Simulation summary

r²SCAN gives the AgLa2P2O (010) surface (C2/m, #12) (AgLa2P2O-terminated, with AgLa2P2O beneath) a tensile surface stress τ averaged over in-plane directions of 1.2 N/m.

HSE06 predicts that O migration by the vacancy mechanism in MoS2 (P63/mmc) (bulk 2H, on S's site, paired with a vacancy of S, charge 0) (remark: At the highest saddle the closed shell isn't the lowest electronic state; If the spin changes on the way, to 2 unpaired electrons, the barrier in r2SCAN could be as low as 2.74 eV; If the spin changes on the way, to 2 unpaired electrons, the barrier in HSE06 could be as low as 2.54 eV) has a migration energy barrier Em parallel to the (0 0 1) plane of 2.97 eV and a highest transition-state energy among solute hops of 2.97 eV.

HSE06 gives N_i diffusion in ZrSiO4 (I41/amd, #141) (zircon-type, charge state -3) an energy barrier for three-dimensional migration of 1.68 eV.

r²SCAN gives the Sn3Yb (100) surface (Pm-3m, #221) (terminated by 2 Sn, with YbSn beneath) a WF of 4.4 eV.

r²SCAN+rVV10 with HSE06 band edges gives a Nd-on-Hg substitution in ZnHgTe2 (P-4m2, #115) (at the allowed chemical potentials that minimize its formation energy) a formation energy at the VBM for charge state +1 of 1.16 eV, a formation energy at the VBM for charge state 0 of 2.13 eV and a formation energy at the VBM for charge state -1 of 3.46 eV.

r²SCAN+rVV10 gives Ni2YCa (R3m, #160) a dNN(Ni–Ni) of 2.28 Å, a first-neighbor distance r(Y–Ni) of 2.82 Å and a first-neighbor distance r(Ca–Ni) of 3.01 Å.

HSE06 predicts that the ZnNa2B6O11 (100) surface (C2/c, #15) (terminated by a half layer of ZnO, with O beneath, from the bulk band edges) has a CBM depth below vacuum of 1.4 eV.

r²SCAN with HSE06 band edges predicts that As on Ge's site in BeGeAs2 (I-42d) has a zero-phonon line for hole capture in charge state 0 of 0.75 eV, a reorganisation energy λ for hole capture by a centre of charge 0 of 0.13 eV, an average phonon energy for hole capture in charge state 0 of 29 meV, a Huang–Rhys factor (lower bound) for hole capture in the 0 charge state of 4.4, a classical barrier ΔEb for non-radiative hole capture in the 0 charge state of 0.74 eV and an emission maximum assuming radiative hole capture by a center of charge 0 of 0.62 eV.

r²SCAN+rVV10 with HSE06 band edges gives Sn on Bi's site in bismuthinite (Bi2S3) (Pnma) (site 4c at 0.01 0.25 0.17) (remark: further charges may be stable) an E_ZPL (electron capture, initial charge 0) of 1.03 eV, a relaxation energy for electron capture in charge state 0 of 0.35 eV, an avg. phonon energy (e⁻ capture at q = 0) of 28 meV, a lower limit of the Huang-Rhys parameter for electron capture at q = 0 of 12.7, a classical energy barrier to non-radiative electron capture by the defect in charge state 0 of 0.32 eV and a peak emission energy Eem for electron capture at charge 0 (if radiative) of 0.68 eV.

r²SCAN+rVV10 with HSE06 band edges gives an Ag-on-Ca antisite in BiAgCa (P63mc, #186) (at the allowed chemical potentials that minimize its formation energy) a formation energy at the VBM for charge state 0 of 0.43 eV, a formation energy at the VBM for charge state -1 of 0.44 eV, a formation energy at the VBM for charge state -2 of 0.86 eV and a formation energy at the VBM for charge state -3 of 1.46 eV.

r²SCAN with HSE06 band edges gives a Sn-on-Bi substitution in BiAg2SbSe4 (Imma, #74) (at the allowed chemical potentials that minimize its formation energy) a formation energy at the VBM for charge state -1 of 0.60 eV.

r²SCAN+rVV10 predicts that the Ga2Ag2Te3S (110) surface (C2, #5) (Ag-terminated, with Te beneath, from the bulk band edges) has a CBM depth below vacuum of 4.3 eV.